Calculated properties

Within SG4, Cs2PdSb2 (space group Cmcm, No. 63) is found to have a volume per atom of 38.0 Å³ per atom.